Simulation summary

According to HSE, O-vacancy defect near the interface of an amorphous SiO2 film on amorphous InGaZnO4 (model #2) (6.6 Å from interface 1 in a-InGaZnO4, coordinated by 3 Ga and 1 In) (remark: one site in one model; a metastable level; the glass itself may hold the carrier; a nearby site is lower; a lower state of another sort isn't counted; a lower structure may be missing; this method missed its lab check; includes rebonding) has a vertical CTL (+1 → +2) referenced to the VBM of a-InGaZnO4 of 0.99 eV, a Franck-Condon relaxation energy in charge state +2 after the vertical transition from +1 of 1.56 eV and a mass-weighted distortion ΔQ (+2/+1) of 7.6 amu^½ Å.